First-principles data

Calculations on the short-circuited W(110)/Pca2_1-Hf0.5Zr0.5O2(001)/W(110) heterostructure (film thickness 8 cation layers, ordered cations, bcc W constrained to the film's in-plane lattice, abrupt junctions, one domain, P vs. cubic fluorite, top interface fully Sc-substituted in its last cation plane and deficient by 1/2 O per cation of that plane, P towards the substituted interface) with PBEsol on r²SCAN+rVV10 geometries (remark: the same calculation in HSE06 missed its lab check; the film became distorted at an interface) yield an n-type Schottky barrier with polarisation pointing away from the interface of 1.17 eV, an n-type Schottky barrier with polarisation pointing towards the interface of 0.64 eV, a p-type Schottky barrier with polarisation pointing away from the interface of 2.86 eV and a p-type SBH (polarization into the interface) of 3.38 eV.